Simulation summary

- TaTe2 in R-3m, freestanding sheet, 3 ML: GGA-PBE E_vac − E_F 4.4 eV
- orthorhombic PtSi(001) surface in Pnma, t_film = 5.9 Å: r2SCAN meta-GGA E_vac − E_F 4.9 eV; vs experiment: PtSi (Pnma): work function 5.4 eV (approximate mid-value of reported values)
- rocksalt InN(110) surface, t_film = 11.5 Å: r2SCAN meta-GGA E_vac − E_F 4.5 eV
- FeCo2NiB2 in Fmm2, (110) surface, 3.6 Å film: GGA-PBEsol E_vac − E_F 4.5 eV
- NbP2(100) surface in C2/m, t_film = 7.7 Å: GGA-PBEsol E_vac − E_F 3.8 eV
- Au, (111) film, about 7 Å thick, with Fe for the outermost Au: revPBE E_vac − E_F 4.0 eV
- In6CuAg(110) surface in C2/m, t_film = 11.7 Å: GGA-PBEsol E_vac − E_F 4.0 eV
- PtNiSi2 in Pmc21, (010) surface, 17.3 Å film: GGA-PBE E_vac − E_F 4.7 eV
- SbRhS4, Bi substituting for S (next to 3 Rh) in a sheet, 6.25% Bi: r²SCAN+D3(BJ)-ATM (remark: doubtful) E_vac − E_F 5.7 eV
- V2CSi in R-3m, (11-20) surface, 7.2 Å film: GGA-PBEsol E_vac − E_F 4.0 eV
- Ni2Cu3 in C2/m, (001) surface, 3.9 Å film: r2SCAN meta-GGA E_vac − E_F 4.6 eV
- RhLi4H4(001) surface in I4/m, t_film = 6.0 Å: GGA-PBEsol E_vac − E_F 3.2 eV
- NbSi2, thin film exposing the (0001) face, approx. thickness 13 Å, Hf instead of the outermost Nb: GGA-PBE E_vac − E_F 3.5 eV
- PtScMgSi(10-10) surface in P6_3mc, t_film = 3.7 Å: DFT-LDA E_vac − E_F 2.2 eV
- Sn4Cu(010) surface in Ccce, t_film = 18.1 Å: GGA-PBE E_vac − E_F 4.0 eV
- B4N3P in Cm, (010) surface, 4.1 Å film: GGA-PBEsol (remark: doubtful) E_vac − E_F 5.7 eV